DFT results

Formula, Symmetry, System, Functional, Remark, Result
amorphous InGaZnO₄ with 6.9 OH groups/nm², -, "surface O atom (bonded to Ga, and to W of the adsorbate; 0.2 Å below the adsorbate-free surface's top heavy atom; one of 2 alike) beside the adsorbed product of the step O-H* + O-WF5* → (O)2WF4* + HF (earlier: WF6 binds at O-H and loses F as HF), surface coverage 0.86 nm⁻²", r²SCAN+rVV10, "one small patch, and a learned potential made the glass; the surface is metastable, as it has a lower form; the product may have lower forms", r(O-Ga) 1.83 Å; surface–adsorbate O–W bond length 1.82 Å
wurtzite GaN, No. 186, "pair made of boron substituting for gallium and a beryllium interstitial defect (B(Ga)–Beᵢ), charge +1, spin 1/2, about Cs symmetry, nucleus: Ga with 4 N at 1.93 to 2.04 Å, 3.25 Å from the atom with the most spin, mean of 2 alike", PBEsol on HSE06 geometries, this charge is never the stable one; the isotropic part lacks core polarization, isotropic hf interaction constant a of ⁶⁹Ga 51.5 MHz; anisotropic part (A∥ − a_iso)/2 of the ⁶⁹Ga hyperfine interaction 1.80 MHz
clean InP(110), -, "reaction Ga(C2H5)3(g) → Ga(C2H5)2* + C2H5* (dissociative adsorption; Ga(C2H5)2 goes to the P atom and C2H5 to the In atom) at two bonded surface atoms (bare In and bare P), 1.47 nm² cell", HSE06-D3(BJ)//r²SCAN+rVV10, "its k-points omit Γ, so the gap may be too wide", "calculated E_gap (thin slab, incl. surface states, before reaction) 2.37 eV; energy of the slab's highest occupied state with respect to vacuum prior to reaction -5.83 eV; energy of the slab's lowest unoccupied state relative to the vacuum level before reaction -3.46 eV; calculated thin-slab band gap including surface states at the transition state 2.41 eV; calculated E_LUMO − E_HOMO of the thin slab with the products on the surface (surface states counted) 2.42 eV"
"uncharged 180° domain wall in an SnS-type monolayer of Ge2STe (Ge and S above, Ge and Te below)", -, "initial guess with the wall lying between two rows, two walls every 10 cells", r²SCAN+rVV10, "not checked against measurements; the wall may be at a saddle, and functionals differ widely", domain wall energy (negative if stripe domains are favored) 122.36 meV/Å; domain wall thickness from the maximum gradient between adjacent rows 3.6 Å; maximum polar displacement within a domain as a fraction of the single-domain value 1
second transition state in the aqueous cleavage of the Si-N bond of SiCl(OH)2-NHSiH3 (a cluster model of nitride with leftover Cl) by HF2⁻, -, "3 further explicit waters, etchant at 1 mol/L, associative path; at this point: Si-N breaks", B3LYP-D4/C-PCM, -, interatomic distance r(Si-N) for the bond to the departing group 2.405 Å; magnitude of the unstable-mode frequency 192 1/cm
HfZrO4, Pc, "Zn on Hf's site, net spin 1 μB at charge -1 and 0 μB at charge -2", HSE06 hybrid DFT, one charge is never the lowest (negative U); such values missed their lab check, emission FWHM at 0 K for electron capture in charge state -1 0.56 eV
gas-phase dissociative ionization e⁻ + Ti(NHMe)(NMe2)3 → Ti(NMe2)3⁺ + NHMe + 2 e⁻, -, -, PBE0-D3(BJ)//ωB97X-D3(BJ), not checked against measurements, thermochemical threshold at 0 K 9.05 eV
antipolar orthorhombic (Pbca) Hf₀.₅Zr₀.₅O₂ co-doped with 6.25 cat.% La and 6.25 cat.% Ta, -, "on a (001) polar-phase template at +2% epitaxial strain, in its own energetically favored orientation, one Hf₁₄Zr₁₄La₂Ta₂O₆₄ quasirandom configuration", DFT-LDA, not checked against measurements, shortest pseudocubic lattice parameter 4.920 Å; middle pseudocubic lattice parameter 5.135 Å; longest edge of the pseudocubic cell 5.320 Å
"hydroxylated monoclinic HfO2(-111), with 2.3 terminal OH and 2.3 bridging OH per nm²", -, "Ga atom (in C4H10Ga; bonded to 2 C, and to 2 O of the surface) of the adsorbed product of the step O-H* + GaEt3 → O-GaEt2* + C2H6, coverage 0.76 per nm²", r²SCAN+rVV10, the product may have lower forms, shortest Ga-C bond distance 1.97 Å; Ga-C bond length (max) 1.99 Å; closest Ga–O contact distance to the surface 1.91 Å; distance from Ga to the farthest surface O atom bonded to it 1.97 Å; height z (z = 0 at the top heavy atom of the adsorbate-free surface) 0.9 Å
bare anatase TiO2(101), -, "surface Ti atom (bonded to 5 O, and to O of the adsorbate; 0.8 Å below the adsorbate-free surface's top heavy atom) beside adsorbed atomic O, coverage 0.86 per nm²", HSE06 ΔSCF on r²SCAN+rVV10 geometries, less sure for a transition metal in a compound, Ti 2p3/2 binding energy shift relative to the substrate peak -0.24 eV
AlRu, No. 221, "Ti_Al-H_i pair, CsCl-type, supercell with 108 lattice sites", PBEsol on rescaled r²SCAN geometries, not checked against measurements, binding energy E_b in the most energetically favorable arrangement identified (positive values indicate attraction) 0.145 eV
"IrAl (CsCl prototype), Σ3 (112)[11̄0] symmetric tilt grain boundary, Mo on Ir site", -, solute coverage of one atom per 0.88 nm², r2SCAN meta-GGA, not checked against measurements, "segregation energy at the most stable site, relative to a substitutional site in bulk IrAl (negative = favorable segregation) 0.15 eV"
inward transport of atomic phosphorus at the Mo₃Si (110) facet terminated by silicon, -, "1.5 P atoms per nm², from the lowest-energy adsorption site to the lowest-energy subsurface site at depth ≤ 2.15 Å", r²SCAN+rVV10 + harmonic transition-state theory on rescaled rev-vdW-DF2 geometries and vibrations, not checked against measurements; the saddle leads to a state with a displaced host atom, log10 of the rate coefficient in 1/s at 200 °C -23.3; log10 of the rate coefficient in 1/s at 300 °C -17.1; log10 of the rate coefficient in 1/s at 400 °C -12.7
wurtzite GaN with Ca on 18.8% of the cation sites and compensating vacancies on 6.25% of the N sites, -, "stress-free, one quasi-random Ga39Ca9N45 cell", r²SCAN+rVV10, not checked against measurements, a 3.278 Å; c-axis length 5.277 Å
amorphous 5:1:6 indium-gallium-zinc oxide, -, "In atom (bonded to 7 O; 3.95 Å from the defect) at an O vacancy with one H 2.5 Å away (charge -1; as H on metal; the missing O was bonded to 3 In; the metals nearest to the vacant site are In at 1.9 Å, In at 2.2 Å, In at 2.4 Å, In at 2.5 Å and Ga at 3.6 Å)", LAK on r²SCAN geometries, "such values missed their lab check, which had only other elements; a learned potential made the glass; it may ionize in a larger cell; metals trap two of the electrons, and in HSE06 such forms are almost never as stable as charge +1; includes a lasting rearrangement of the glass", indium-115 quadrupolar coupling C_Q -172 MHz
VN, No. 187, "chlorine interstitial defect (Clᵢ), Cl_N plus the kicked-out N atom, p_HCl = p_H₂ = 1 bar, competing compounds not considered", r2SCAN meta-GGA, "not checked against measurements; the lowest interstitial has a host atom off its site, which may take a high barrier to reach; in the undisturbed crystal it would dissolve less, bind to vacancies much more strongly and perhaps move faster; the small cell strains the interstitial, raising its energy", log₁₀ solubility of Cl (Cl/host atomic ratio) at 100 °C -134.7; log₁₀ solubility of Cl (Cl/host atomic ratio) at 400 °C -77.0; log₁₀ solubility of Cl (Cl/host atomic ratio) at 800 °C -50.2